| Compound | Case | Theory | Result |
|---|---|---|---|
| [Zn(C$_2$H$_3$O$_2$)$_2$(H$_2$O)$_4$] (solvent: water) | octahedral, singlet, ligand bound by 2 carboxyl O; ligand, in any protonation state: acetate | ωB97M-V/SMD//B3LYP-D4 with no outer waters | Wiberg bond order from Zn to the ligand's carboxyl O 0.14; lowest Wiberg bond order from Zn to water 0.09; highest Wiberg bond order from Zn to water 0.11 |
| [Zn(C$_2$H$_4$NO$_2$)(OH)(H$_2$O)$_3$] (solvent: water) | octahedral, singlet, ligand bound by 1 amine N and 1 carboxyl O; ligand, in any protonation state: glycinate | ωB97M-V/SMD//B3LYP-D4 with no outer waters | Wiberg bond order from Zn to the ligand's carboxyl O 0.12; Wiberg bond order from Zn to the ligand's amine N 0.14; Wiberg bond order from Zn to hydroxide 0.22; lowest Wiberg bond order from Zn to water 0.07; highest Wiberg bond order from Zn to water 0.08 |
| aqueous [Zn(C4H5NO4)(H2O)3] | octahedral, singlet, ligand bound by 1 amine N and 2 carboxyl O; ligand, in any protonation state: iminodiacetate | ωB97M-V/SMD//B3LYP-D4 with no outer waters | Wiberg bond order from Zn to the ligand's carboxyl O 0.12; Wiberg bond order from Zn to the ligand's amine N 0.13; lowest Wiberg bond order from Zn to water 0.10; highest Wiberg bond order from Zn to water 0.11 |
| [Zn(C$_2$H$_4$NO$_2$)(H$_2$O)$_4$]⁺(aq) | octahedral, singlet, ligand bound by 1 amine N and 1 carboxyl O; ligand, in any protonation state: glycinate | ωB97M-V/SMD//B3LYP-D4 with no outer waters | Wiberg bond order from Zn to the ligand's carboxyl O 0.13; Wiberg bond order from Zn to the ligand's amine N 0.16; lowest Wiberg bond order from Zn to water 0.09; highest Wiberg bond order from Zn to water 0.11 |
| [Zn(C$_3$H$_2$O$_4$)(OH)(H$_2$O)$_3$]⁻ dissolved in water | distorted trigonal bipyramidal, singlet, ligand bound by 1 carboxyl O; ligand, in any protonation state: malonate | ωB97M-V/SMD//B3LYP-D4 with no outer waters | Wiberg bond order from Zn to the ligand's carboxyl O 0.14; Wiberg bond order from Zn to hydroxide 0.26; lowest Wiberg bond order from Zn to water 0.08; highest Wiberg bond order from Zn to water 0.12 |
| [Zn(CHO$_2$)(H$_2$O)$_5$]⁺(aq) | octahedral, singlet, ligand bound by 1 carboxyl O; ligand, in any protonation state: formate | ωB97M-V/SMD//B3LYP-D4 with no outer waters | Wiberg bond order from Zn to the ligand's carboxyl O 0.15; lowest Wiberg bond order from Zn to water 0.10; highest Wiberg bond order from Zn to water 0.12 |